transition-state theory on r²SCAN+rVV10 (no better than guessing on published processes) predicts that the initial uptake of dichlorobis(cyclopentadienyl)hafnium after the inhibitor bis(dimethylamino)dimethylsilane (100 Pa; a layer with a one-molecule gap in each cell wherever it stays) on clean (0001) surface of ruthenium in comparison with amorphous HfO2 bearing 6.7 OH per square nanometer (precursor pressure of 10 Pa) (remark: this method missed its lab check on sticking probabilities; first steps on ideal surfaces, not a film's selectivity; one patch of a glass that a learned potential made; the limits are for a further step that takes 1 s or no time; this approach missed its lab check on selectivity; uptake on HfO2 is rough; uptake on Ru(0001) is rough) has a minimum log10 ratio of the uptake rate on Ru(0001) to that on HfO2 at 150 °C of -4.0, a minimum log10 ratio of the uptake rate on Ru(0001) to that on HfO2 at 250 °C of -1.0, a minimum log10 ratio of the uptake rate on Ru(0001) to that on HfO2 at 350 °C of -3.1, an upper bound on log10 of the uptake-rate ratio, Ru(0001) to HfO2, at 150 °C of 6.1, an upper bound on log10 of the uptake-rate ratio, Ru(0001) to HfO2, at 250 °C of 5.8 and an upper bound on log10 of the uptake-rate ratio, Ru(0001) to HfO2, at 350 °C of 5.3.